| formula | case | functional | remark | thermodynamic threshold (T = 0 K) [eV] |
|---|---|---|---|---|
| the gas-phase dissociative ionization e⁻ + Al(vinyl)Cl → Al(vinyl) + Cl⁺ + 2 e⁻ | - | B2GP-PLYP-D3(BJ)//ωB97X-D3(BJ) | not checked against measurements | 16.47 |
| Bi⁺ + S⁻ ion-pair channel in gas-phase electron–BiS collisions | - | B2GP-PLYP-D3(BJ)//ωB97X-D3(BJ) | not checked against measurements; an atom's spin-orbit lowering may be too small | 8.49 |
| electron-induced heterolytic cleavage SiF2Cl → SiFCl⁺ + F⁻ in the gas phase | - | CCSD(T)//ωB97X-D3(BJ) | not checked against measurements | 11.36 |
| electron-induced heterolytic cleavage SiHClBr → SiHCl⁺ + Br⁻ in the gas phase | - | PBE0-D3(BJ)//ωB97X-D3(BJ) | not checked against measurements | 8.60 |
| gas-phase ion-pair formation e⁻ + HfCpBr → HfCp⁺ + Br⁻ + e⁻ | - | B2GP-PLYP-D3(BJ)//ωB97X-D3(BJ) | not checked against measurements; a ground state's spin is unsure | 7.58 |
| the gas-phase dissociative ionization e⁻ + AlCl2(NCO) → AlCl2 + NCO⁺ + 2 e⁻ | - | ωB97M-V//ωB97X-D3(BJ) | not checked against measurements | 16.88 |
| gas-phase negative ion production via e⁻ + CF3CH=CHF → CF3CCHF + H⁻ | parent molecule: (E)-1,3,3,3-tetrafluoropropene | r2SCAN-D4//ωB97X-D3(BJ) | not checked against measurements | 4.07 |
| the gas-phase ion-pair formation e⁻ + NbF2Cl3 → NbFCl3⁺ + F⁻ + e⁻ | - | ωB97M-V//ωB97X-D3(BJ) | not checked against measurements | 9.33 |